Computed values

HSE06 on r2SCAN+rVV10 geometries gives a stack of two α-In2Se3-type In2S3 quintuple layers in the AcBbA BcCaB configuration with their tetrahedrally coordinated sides toward the van der Waals gap (strain: +2% biaxial, stacking order: bottom → top, anions: uppercase) (remark: not checked against measurements; a layer's own planes slip at some shifts, so it may keep its form only by symmetry) a VBM energy at 0.33 of the Γ→M path referenced to the vacuum level above of -7.774 eV, a fraction of the VBM state localized on layer 1 from the bottom of 100 %, a fraction of the VBM state localized on layer 2 from the bottom of 0.00 %, a conduction band minimum at Γ relative to the top vacuum level of -6.038 eV, a share of the CBM partial charge density in layer 1 from the bottom of 46 % and a share of the CBM partial charge density in layer 2 from the bottom of 55 %.
DFT (r2SCAN) gives a SnS-type single-layer SnGeSSe (top sublayer Ge + S, bottom sublayer Sn + Se) (optimized from a polar starting geometry) (remark: not checked against measurements) a VBM relative to the vacuum level above of -5.374 eV and a conduction band minimum relative to the top vacuum level of -3.947 eV.
DFT (LDA) predicts that a bilayer of MoSiGeN4 (N-Ge-N-Mo-N-Si-N from the bottom) on MoSi2N4 in AbBcBbA CbBaBbC stacking (sites lettered from the bottom, anions in capitals, strained to a common lattice) (remark: not checked against measurements) has a VBM relative to the vacuum level above of -4.921 eV and a conduction band minimum relative to the top vacuum level of -3.921 eV.
rev-vdW-DF2 with spin-orbit coupling gives a parallel-aligned GaSe homobilayer with AbbA-BccB stacking order (strain: -2% biaxial, stacking order: bottom → top, anions: uppercase) (remark: not checked against measurements) a valence band edge vs. the vacuum level above the top surface (at 0.14 of the way along Γ→K) of -5.743 eV, a fraction of the VBM state localized on layer 1 from the bottom of 49 %, a fraction of the VBM state localized on layer 2 from the bottom of 51 %, a conduction band minimum at Γ relative to the top vacuum level of -3.954 eV, a share of the CBM partial charge density in layer 1 from the bottom of 51 % and a share of the CBM partial charge density in layer 2 from the bottom of 49 %.